| crystal | space group | case | functional | remark | result |
|---|---|---|---|---|---|
| RhCuAl | #164 | - | r2SCAN-L | - | volume 13 Å³/atom |
| Ti$_2$Ge | #129 | - | PBEsol | - | density of states within about 0.2 eV of the Fermi level 0.873 states/eV per atom |
| SrHgF$_4$ | #123 | in the CaHgF$_4$ lattice | HSE06 | - | calculated smallest direct gap 4.531 eV; median energy of the optical transitions 15.29 eV |
| Ti$_6$C | #162 | - | PET-OMAD-S (machine-learned potential) | without LO-TO splitting | highest zone-center phonon 615 cm-1 |
| Cs$_2$AsF$_5$ | #107 | - | LDA | - | elastic constant C33 35.09 GPa; elastic constant C44 8.26 GPa; Poisson's ratio (Hill average) 0.343; longitudinal speed of sound in a polycrystal 2.724 km/s; transverse speed of sound in a polycrystal 1.333 km/s; elastic Debye temperature 163.2 K |
| InGaZnO$_4$ | #160 | -1% biaxial strain parallel to (0001) | PBEsol | without LO-TO splitting | highest zone-center phonon 627 cm-1 |
| Al$_4$NP$_3$ | #8 | - | vdW-DF-cx | doubtful | electron effective mass 0.38 m_e |
| AgCu | #194 | - | TM | - | formation energy 0.5 eV/atom |